crystal; system; method; result
transition state of the gas-phase oxidative addition Mo(EtCp)2 + CH3OH → MoH(CH3O)(EtCp)2; singlet-state reaction; ωB97X-D3(BJ); "O-H distance (breaking bond) 1.30 Å; O-H Mayer bond order (breaking bond) 0.36; Mo-O distance (forming bond) 2.22 Å; Mo-O Mayer bond order (forming bond) 0.36; Mo-H distance (forming bond) 1.75 Å; Mo-H Mayer bond order (forming bond) 0.50"
oxidative addition (OA) saddle point of the gas-phase reaction IrH(PF3)3 + CH3OH → IrH2(CH3O)(PF3)3; singlet-state reaction; ωB97X-D3(BJ); "O-H distance (breaking bond) 1.39 Å; O-H Mayer bond order (breaking bond) 0.33; Ir-O distance (forming bond) 2.15 Å; Ir-O Mayer bond order (forming bond) 0.45; Ir-H distance (forming bond) 1.67 Å; Ir-H Mayer bond order (forming bond) 0.54"